Simulation summary

## GdZr4C4N (P4/nmm)
r2SCAN results
shear modulus G: 154 GPa
Young modulus: 371 GPa

## Mn2WSi (Fm-3m, #225)
PBE results
shear modulus G: 132 GPa
Young modulus: 341 GPa

## α-Zr
PBE results
shear modulus G: 34.7 GPa
Young modulus: 93 GPa
experimental value: shear modulus 34.1 GPa (298 K), Young's modulus 94.5 GPa

## AcIr2 (Fd-3m, #227)
r2SCAN results
shear modulus G: 61 GPa
Young modulus: 163 GPa

## ScGa2 (P6/mmm, #191)
PBE results
shear modulus G: 48.8 GPa
Young modulus: 122 GPa

## CaTiN2 (R-3m, #166)
r2SCAN results
shear modulus G: 145 GPa
Young modulus: 348 GPa

## LaYNiZn3 (Cm, #8)
PBE results
shear modulus G: 16 GPa
Young modulus: 44 GPa

## EuRhIn (Pnma)
r2SCAN results
shear modulus G: 25 GPa
Young modulus: 68 GPa

## Ni11Ga9 (P4/m, #83), non-spin-polarized
r2SCAN results
shear modulus G: 44 GPa
Young modulus: 122 GPa

## EuAgIn (Imm2, #44)
r2SCAN results
shear modulus G: 21 GPa
Young modulus: 55 GPa

## YCo4B4 (P4_2/nmc, #137)
PBE results
shear modulus G: 106 GPa
Young modulus: 275 GPa

## BaZrSe3 (Pm-3m, #221)
r2SCAN+rVV10 results
shear modulus G: 34.5 GPa
Young modulus: 88.4 GPa